crystal, space group, system, method, remark, isotropic ²⁷Al hyperfine coupling a [MHz], axial ²⁷Al hyperfine coupling b (A∥ = a + 2b) [MHz]
wurtzite aluminum nitride, "P63mc, hexagonal", "germanium–lithium complex (Ge_Al–Li_Al), charge 0, spin 1/2, about Cs symmetry, nucleus: Al with 4 N at 1.87 to 1.90 Å, 1.89 Å from the atom with the most spin", r2SCAN on HSE06 geometries, the isotropic part lacks core polarization, -26.3, 0.83